Calculated properties

At the r2SCAN+D3(BJ) level, the (110) surface of MgLiSn (F-43m) (9.0 Å film) shows a calculated band gap of 0.0 eV.

According to r2SCAN, the (10-10) surface of NiAs-type SnCu (P63/mmc) (10.6 Å film) has a calculated band gap of 0.0 eV.